First-principles data

| Formula | System | Theory | Remark | Al 2p3/2 chemical shift referenced to the substrate's own Al 2p3/2 line [eV] | Al 2p3/2 initial-state shift vs. the substrate line [eV] | Final-state contribution to the Al 2p3/2 core-level shift relative to the substrate peak [eV] |
|---|---|---|---|---|---|---|
| amorphous Al2O3 with a surface OH density of 7.2 nm⁻² | surface Al atom (bonded to 4 O; 2.9 Å below the adsorbate-free surface's top heavy atom) beside reacted CF2 (turned into CH2F2O (with H2O from the slab, with no bond to the surface)), surface concentration Γ = 0.90 nm⁻² | r2SCAN ΔSCF on r2SCAN+rVV10 geometries | its lab check passed, but had no case like this; one small patch, and a learned potential made the glass; the surface is metastable, as it has a lower form; other products may be lower | 0.33 | 0.10 | 0.23 |